Computed values

Crystal; Symmetry; Method; Elastic constant C33 [GPa]; Elastic constant C44 [GPa]; Poisson's ratio (Hill average); Longitudinal speed of sound in a polycrystal [km/s]; Transverse speed of sound in a polycrystal [km/s]; Elastic Debye temperature [K]
As2 Ba1 Cd1 Cu1; I-4m2; hybrid DFT (HSE06); 59.57; 19.56; 0.329; 3.502; 1.770; 206.3